PBE gives a neutral Te vacancy (site 3 of 6) in WMo3Se2Te6 (space group P3m1) (36-atom cell, from the pure elements) (remark: doubtful: it includes the strain energy of another functional's geometry) an E_f of 2.16 eV.

revPBE+D3 predicts that a neutral O interstitial defect in In3GaSe4 (space group P3m1) (32-atom simulation cell, with respect to the elemental phases) (remark: doubtful: it includes the strain energy of another functional's geometry) has an E_f of -0.37 eV.